| Crystal | Space group | Method | Shear modulus μ [GPa] | Young's modulus E [GPa] |
|---|---|---|---|---|
| rhombohedral LuZnFeO4 | R3m | r2SCAN+U | 63 | 169 |
| cubic Gd3GaO | Pm-3m | r2SCAN meta-GGA | 48 | 121 |
| triclinic Ca32Ti7MoN32 | P1 | DFT (PBEsol) | 45 | 117 |
| monoclinic CaPt2In3 | C2/m | r2SCAN meta-GGA | 18 | 50 |
| tetragonal Zr3Sb | I-4 | r2SCAN meta-GGA | 52 | 135 |
| rhombohedral Co8Rh15TiS32 | R3m | r2SCAN meta-GGA | 49 | 127 |
| kesterite Cu2HgSnSe4 | - | r2SCAN+rVV10 | 21 | 57 |
| tetragonal Sr5Ga3 | I4/mcm | r2SCAN meta-GGA | 13 | 33 |
| hexagonal cesium graphite | P6/mmm | r2SCAN meta-GGA | 68 | 167 |
| orthorhombic strontium zirconium selenide | Pnma | r2SCAN meta-GGA | 28 | 70 |
| tetragonal ErHgIn2 | P4/mmm | r2SCAN+rVV10 | 39 | 99 |
| tetragonal TaNb2Be2 | P4/mbm | r2SCAN meta-GGA | 95 | 242 |